DFT results

At the ωB97M-V/C-PCM//B3LYP-D4 level, Ge–Si bond cleavage in GeH(GeH3)2-SiH3 (a cluster model of SiGe) by F⁻ in aqueous solution (3 more waters included explicitly, 1 mol dm⁻³ etchant, proceeds directly with no adduct) (remark: this method missed its lab check; ωB97M-V's barriers for Ge and SiGe are far above those from measured etch rates) shows a Gibbs energy barrier at 25 °C (largest rise from the reactants or any minimum reached first) of 179.8 kJ/mol and a log10 of the Eyring rate per bond in s⁻¹ (25 °C, 1 mol/L of etchant) of -18.7.
At the DLPNO-CCSD(T)/CBS//B3LYP-D4 plus ωB97M-V/SMD solvation level, aqueous-phase Si–N bond cleavage by H2O in the silicon nitride model cluster Si(NHSiH3)3-NH2 (associative route in pure H₂O, 3 explicit waters in addition to the reactants) (remark: this method missed its lab check; ωB97M-V's Si-N barriers are far below those from measured etch rates) shows a Gibbs energy barrier at 25 °C (largest rise from the reactants or any minimum reached first) of 97.3 kJ/mol and a log10 of the Eyring rate per bond in s⁻¹ (25 °C, in pure water) of -4.3.
At the LC-ωPBE-D3(BJ)/SMD//B3LYP-D4 level, HF-induced Si–H bond breaking in the silicon model cluster SiH2(SiH3)–H in water (3 more waters included explicitly, 1 mol dm⁻³ etchant, proceeds directly with no adduct) (remark: this method missed its lab check) shows a Gibbs energy barrier at 25 °C (largest rise from the reactants or any minimum reached first) of 90.6 kJ/mol and a log10 of the Eyring rate per bond in s⁻¹ (25 °C, 1 mol/L of etchant) of -3.1.
According to PBE0-D3(BJ)/SMD//B3LYP-D4, Si–C bond cleavage in the SiC or SiCO cluster model Si(OH)2F-CH2SiH3 by F⁻ in aqueous solution (1 M etchant, 3 more waters treated explicitly, associative channel) (remark: this method missed its lab check) has a Gibbs energy barrier at 25 °C (largest rise from the reactants or any minimum reached first) of 142.0 kJ/mol and a log10 of the Eyring rate per bond in s⁻¹ (25 °C, 1 mol/L of etchant) of -12.1.
At the PBE0-D3(BJ)/SMD//B3LYP-D4 level, the aqueous cleavage of the Si-O bond of SiF3-OPO(OH)2 (a cluster model of phosphosilicate glass) by F⁻ (1 M etchant, 3 more waters treated explicitly, associative channel) (remark: this method missed its lab check) shows a Gibbs energy barrier at 25 °C (largest rise from the reactants or any minimum reached first, even off the path) of 32.6 kJ/mol and a log10 of the Eyring rate per bond in s⁻¹ (25 °C, 1 mol/L of etchant) of 7.1.
At the LC-ωPBE-D3(BJ)/SMD//B3LYP-D4 level, the aqueous oxidation of the Ge-Ge bond of GeH(GeH3)(OH)-GeH3 (a cluster model of germanium) by peracetic acid (3 further explicit waters, etchant at 1 mol/L, multistep oxidation) (remark: this method missed its lab check; ωB97M-V's barriers for Ge and SiGe are far above those from measured etch rates) shows a Gibbs energy barrier at 25 °C (largest rise from the reactants or any minimum reached first) of 131.4 kJ/mol and a log10 of the Eyring rate per bond in s⁻¹ (25 °C, 1 mol/L of etchant) of -10.2.
According to ωB97M-V/SMD//B3LYP-D4, the aqueous Si(OH)3-CH2SiH3 + H2O reaction (Si–C cleavage, cluster model of SiC or SiCO) (4 further explicit waters, in pure water, an alternative to the lowest path found, dissociative path) (remark: this method missed its lab check; rough, as a constrained structure stands in for a saddle) has a Gibbs energy barrier at 25 °C (largest rise from the reactants or any minimum reached first) of 206.8 kJ/mol.
According to ωB97M-V/C-PCM//B3LYP-D4, the aqueous cleavage of the Si-O bond of Si(OH)2-O in the ring Si(OH)2O(Si(OH)2O)3 (a cluster model of SiO2) by HF (microsolvated by 3 extra waters, 1 mol/L etchant, associative route, not the most favorable path found) (remark: this method missed its lab check) has a Gibbs energy barrier at 25 °C (largest rise from the reactants or any minimum reached first) of 66.2 kJ/mol.
At the LC-ωPBE-D3(BJ)/SMD//B3LYP-D4 level, the aqueous Ge–H oxidation reaction between CH3C(O)OOH and the GeH(GeH3)(OH)-H cluster model of Ge (single-step oxidation in 1 M etchant, 3 extra water molecules treated explicitly) (remark: this method missed its lab check; B3LYP-D4 and ωB97M-V disagree, so the saddle may be misplaced; ωB97M-V's barriers for Ge and SiGe are far above those from measured etch rates) shows a Gibbs energy barrier at 25 °C (largest rise from the reactants or any minimum reached first) of 143.9 kJ/mol and a log10 of the Eyring rate per bond in s⁻¹ (25 °C, 1 mol/L of etchant) of -12.4.
At the ωB97M-V/SMD//B3LYP-D4 level, HCl-mediated Ge–O bond cleavage of GeH3-OH in water (3 more waters included explicitly, 1 mol dm⁻³ etchant with its components already associated, proceeds associatively) (remark: this method missed its lab check) shows a Gibbs energy barrier at 25 °C (largest rise from the reactants or any minimum reached first) of 26.4 kJ/mol and a log10 of the Eyring rate per bond in s⁻¹ (25 °C, 1 mol/L of preassociated etchant) of 8.2.
According to PBE0-D3(BJ)/SMD//B3LYP-D4, the aqueous cleavage of the Si-O bond of Si(OH)2-O in the ring Si(OH)2O(Si(OH)2O) (a cluster model of strained SiO2) by H3PO4 (1 M etchant, 3 more waters treated explicitly, associative channel) (remark: this method missed its lab check) has a Gibbs energy barrier at 25 °C (largest rise from the reactants or any minimum reached first) of 14.2 kJ/mol and a log10 of the Eyring rate per bond in s⁻¹ (25 °C, 1 mol/L of etchant) of 10.3.
At the ωB97M-V/SMD//B3LYP-D4 level, the aqueous cleavage of the Ga-As bond of GaCl2(H2O)-AsH2 (a cluster model of GaAs) by H3PO4 (3 further explicit waters, etchant at 1 mol/L, an alternative to the lowest path found, a path on which the metal first binds the new group) (remark: this method missed its lab check; the metal has fewer neighbors than in many solids, so may react far more easily than its film; the metal may hold too few waters; ωB97M-V's barriers on metals are below measured ones) shows a Gibbs energy barrier at 25 °C (largest rise from the reactants or any minimum reached first) of 65.2 kJ/mol.
According to LC-ωPBE-D3(BJ)/SMD//B3LYP-D4, Si-O bond breaking by acid hydrolysis (H3O⁺, aqueous) in the Si(OSiH3)3-OSiH3 cluster model of SiO2 (microsolvated by 3 extra waters, 1 mol/L etchant, associative route, not the most favorable path found) (remark: this method missed its lab check; probably too high, as the hydronium must stay beside the bond) has a Gibbs energy barrier at 25 °C (largest rise from the reactants or any minimum reached first) of 98.5 kJ/mol.
According to ωB97M-V/SMD//B3LYP-D4, the cleavage of the germanium–hydrogen bond by aqueous F⁻ in germanium modeled as a GeH2(GeH3)–H cluster (3 more waters included explicitly, 1 mol dm⁻³ etchant, proceeds directly with no adduct) (remark: this method missed its lab check; ωB97M-V's barriers for Ge and SiGe are far above those from measured etch rates) has a Gibbs energy barrier at 25 °C (largest rise from the reactants or any minimum reached first) of 175.7 kJ/mol, a log10 of the Eyring rate per bond in s⁻¹ (25 °C, 1 mol/L of etchant) of -18.0 and a log10 of the second-order Eyring rate constant per bond in L mol⁻¹ s⁻¹ (25 °C, dilute limit) of -18.0.
According to PBE0-D3(BJ)/SMD//B3LYP-D4, the oxidation of GeF3–SiH3 (SiGe model cluster) at the Ge–Si bond by CH3COOOH(aq) (reactants plus 3 explicit H2O, etchant conc. 1 M, multistep oxidative route) (remark: this method missed its lab check; ωB97M-V's barriers for Ge and SiGe are far above those from measured etch rates) has a Gibbs energy barrier at 25 °C (largest rise from the reactants or any minimum reached first) of 53.7 kJ/mol and a log10 of the Eyring rate per bond in s⁻¹ (25 °C, 1 mol/L of etchant) of 3.4.
At the LC-ωPBE-D3(BJ)/SMD//B3LYP-D4 level, Si-Si bond hydrolysis (Si cluster model: Si(OH)3-SiH3, assisting ion: F⁻, solvent: water) (1 M etchant, 3 more waters treated explicitly, associative channel) (remark: this method missed its lab check) shows a Gibbs energy barrier at 25 °C (largest rise from the reactants or any minimum reached first) of 89.8 kJ/mol and a log10 of the Eyring rate per bond in s⁻¹ (25 °C, 1 mol/L of etchant) of -2.9.